Within DD-RSH-CAM, a Cr interstitial (Cr_i) in wurtzite gallium(III) nitride [P63mc] (remark: a lower state may be missing; this method missed its lab check on levels) is found to have a FWHM at 300 K of the luminescence from electron capture by a centre of charge +3 of 0.62 eV.